First-principles data

Cu₈Sn₂S₉ [P1]
functional: r2SCAN
magnetic moment: 0.0 Bohr magnetons per atom

YScPd₂ [Fm3̄m]
functional: r²SCAN+rVV10
magnetic moment: 0.0 Bohr magnetons per atom

Ir₃Ge₇ [Im3̄m]
functional: r2SCAN
magnetic moment: 0.0 Bohr magnetons per atom

CaZn₂ [Imma]
functional: r2SCAN
magnetic moment: 0.0 Bohr magnetons per atom

La₂SbO₂ [I4/mmm]
functional: r²SCAN+rVV10
magnetic moment: 0.0 Bohr magnetons per atom

2H-TaS₂
functional: rev-vdW-DF2
magnetic moment: 0.0 Bohr magnetons per atom

CaZn₂N₂ [P3̄m1]
functional: r2SCAN
magnetic moment: 0.0 Bohr magnetons per atom

LaIrGaSnSi [P4/nmm]
functional: r2SCAN
magnetic moment: 0.0 Bohr magnetons per atom